DFT results

According to r²SCAN, the (11-20) facet of Cd4SSeTe2 (R3m) (11.0-Å-thick slab) has a surface energy σ of 0.26 J m⁻².